DFT results

bcc-Mo bicrystal, asymmetric Σ23 (5 -14 3)/(-5 -13 6), 40.5°, with C interstitial at the boundary, 82 sites prescreened with a machine-learned potential, this one at rank 61 from the most stable, 0.66 solute atoms per square nanometre / r2SCAN / smallest distance between an carbon atom and any molybdenum atom: 1.99 Å / q_Bader(C solute): -1.49 e / Voronoi volume of the carbon solute atom: 10.6 Å^3
gas-phase dissociation AlMe2(O2CH) → AlMe(O2CH) + CH3 / PBE0-D3(BJ)//ωB97X-D3(BJ) (remark: not checked against measurements) / bond cleavage energy at 0 K: 3.55 eV
bare TiN(100) surface, bis(tert-butylimido)bis(dimethylamido)molybdenum adsorbed on a full inhibitor layer of bis(dimethylamino)dimethylsilane (bound by SiMe2(NMe2)2 → SiC4H12N* + C2H6N*; 1.1 per nm²), 1.78 nm² surface unit cell / r2SCAN+rVV10 (remark: not checked against measurements) / E_ads of the molecule (negative = bound): -0.90 eV
gas-phase reaction MoF4 + NH3 → MoF3(NH2) + HF / ωB97M-V//PBE0-D3(BJ) (remark: not checked against measurements; the saddle lies below the separated products; the barrier from the reactants' complex may be much higher) / single-step enthalpy of the transition state relative to separated reactants at 298 K: 20.7 kJ/mol / Δ‡G (one step, 298 K, 1 bar, from separated reactants): 60 kJ/mol / Δ‡G (one step, 500 K, 1 bar, from separated reactants): 88 kJ/mol / Δ‡G (one step, 700 K, 1 bar, from separated reactants): 115 kJ/mol
amorphous InGaZnO4 (cooled at 270 K/ps), O atom (bonded to 3 In and 1 Ga; 3.22 Å from the defect) at interstitial H (charge +1; as a hydroxyl; nearest metals In at 2.7 Å, Zn at 2.8 Å, In at 2.8 Å, In at 3.1 Å and In at 3.1 Å) / r2SCAN (remark: not checked against measurements; a learned potential made the glass; includes a lasting rearrangement of the glass; without the cell's charged background, about 0.2 eV higher per unit of positive charge; with the core hole its sign may differ) / O 1s BE shift (initial state only) vs. mean O BE of the defect-free film: 0.81 eV / initial-state oxygen 1s core-electron binding energy minus that of the same atom without the defect: -0.19 eV
wurtzite GaN with Ca on 4.17% of the cation sites and Nb on 2.08% of the cation sites, stress-free, one quasi-random Ga45Ca2NbN48 cell / r2SCAN+rVV10 / mean Born effective charge of Ga, ⊥ c: 2.66 e / average cc component of the Born effective charge tensor of Ga: 2.79 e / mean Born effective charge of Ca, ⊥ c: 2.16 e / average cc component of the Born effective charge tensor of Ca: 2.29 e / mean Born effective charge of Nb, ⊥ c: 3.88 e / average cc component of the Born effective charge tensor of Nb: 4.56 e
clean InP(001)-(2×4) in the mixed-dimer model, neutral Si atom on In's site, surface cell area 2.77 nm² / rev-vdW-DF2//r2SCAN+rVV10 (remark: r2SCAN+rVV10 missed its lab check) / total-energy difference E_surface layer − E_6th layer: 0.28 eV / segregation energy from the sixth atomic layer to the second atomic layer (a fourfold site next to one cation) (negative if favourable): -0.21 eV / segregation energy from the sixth atomic layer to the second atomic layer (a fourfold site next to two cations) (negative if favourable): -0.06 eV / segregation energy from the sixth atomic layer to the second atomic layer (a threefold site next to one cation) (negative if favourable): 0.12 eV / energy change on moving the atom from the sixth to the fourth layer: -0.38 eV
wurtzite AlN with Ca on 12.5% of the cation sites and Zr on 12.5% of the cation sites, stress-free, one quasi-random Al36Ca6Zr6N48 cell, single domain / HSE06 (remark: not checked against measurements) / stiffness matrix element C11: 298 GPa / stiffness matrix element C12: 138 GPa / stiffness matrix element C13: 117 GPa / stiffness matrix element C33: 237 GPa / stiffness matrix element C44: 94 GPa
Y3Ge4 (space group Cmcm, orthorhombic), crystal structure from r²SCAN, cell edges a, b, c in order of increasing length / LAK / ρλ along the a axis at constant λ: 24.5 ×10⁻¹⁶ Ω m² / ρ₀λ product along b (constant mean free path approximation): 39.1 ×10⁻¹⁶ Ω m² / ρλ along the c axis at constant λ: 26.6 ×10⁻¹⁶ Ω m² / ρ×λ figure of merit (constant mean free path, from the isotropic average of the conductivity tensor): 28.8 ×10⁻¹⁶ Ω m²
sapphire (aluminum(III) oxide), Sn atom occupying an Al lattice site (Sn(Al)), charge 0, spin 1/2, about C3 symmetry, nucleus: O with 4 Al at 1.82 to 2.00 Å, 4.21 Å from the atom with the most spin, mean of 3 alike / PBEsol on HSE06 geometries (remark: this charge is never the stable one; the sign means little, as η is near 1) / eQV_zz/h at the ¹⁷O nucleus: -2.02 MHz
a-In–Ga–Zn–O with cation ratio In:Ga:Zn = 3:1:2, 11 non-hydroxyl O atoms (those within 4 Å of the defect) at interstitial H (charge +1; as a hydroxyl; nearest metals Zn at 2.3 Å, Zn at 2.3 Å, In at 2.6 Å, In at 2.9 Å and In at 3.0 Å) / r2SCAN (remark: not checked against measurements; a learned potential made the glass; without the cell's charged background, about 0.2 eV higher per unit of positive charge) / mean initial-state chemical shift in O 1s binding energy with respect to the same sites in the defect-free host: 0.26 eV
In-doped SiGe (F-43m, 7.3×10²⁰ cm⁻³, 3.12% of Ge sites substituted), non-SOC calculation, ordered alloy host at its undoped r2SCAN lattice constants, periodic neutral impurity array / LAK on r2SCAN geometries (remark: not checked against measurements) / relative band velocity at E_F (doped/undoped, with the dopant-array band-folding correction): 0.97 / fraction of spectral weight remaining in the unfolded band at the Fermi surface (FS): 79 % / In-derived fraction of the band at the Fermi level E_F: 8.0 % / site-projected band weight at the Fermi surface (replaced atom, before doping): 1.8 %
gas-phase negative ion formation via e⁻ + GeHCl2 → GeHCl + Cl⁻ / PBE0-D3(BJ)//ωB97X-D3(BJ) (remark: not checked against measurements) / thermodynamic energy threshold E_thr at 0 K: -0.83 eV
α-cristobalite SiO2(101) with OSiMe3 and OH coverages of 2.4 and 2.4 nm⁻², F atom (bonded to C of the surface; accepting an H bond from O) of reacted F2 (split into F (on Si) and CH3F (with CH3 from the slab, with no bond to the surface)), at a coverage of 0.61/nm² / r2SCAN ΔSCF on r2SCAN+rVV10 geometries (remark: its lab check passed, but had no case like this; one of several forms of this termination; other products may be lower) / E_B(F 1s) (adsorbate-free surface E_vac = 0, calibrated to one experimental line): 691.67 eV
Al0.75Sc0.25N (wurtzite), Y content 12.5% of cation sites, stress-free, single Al30Sc12Y6N48 special quasirandom structure, collective polarization reversal through the hexagonal-BN-like intermediate / r2SCAN+rVV10 (remark: this method missed its lab check; real films switch at far lower fields) / intrinsic coercive field from max. dE/dP along the path, forward switching: 15.2 MV/cm / ideal coercive field from the steepest point of the switching energy profile, backward: 15.3 MV/cm
RuCl(CO) on Ru/Si-terminated RuSi(110) (CsCl prototype) / rev-vdW-DF2 / shortest Ru-Si distance (adsorbate Ru, surface Si): 2.31 Å / shortest bond between an Ru atom of the adsorbate and an Ru atom of the surface: 2.83 Å / shortest Cl-Ru distance (adsorbate Cl, surface Ru): 2.51 Å / intra-adsorbate Ru–C bond length: 1.87 Å / intra-adsorbate C–O bond length: 1.17 Å / intra-adsorbate Ru–Cl bond length: 2.34 Å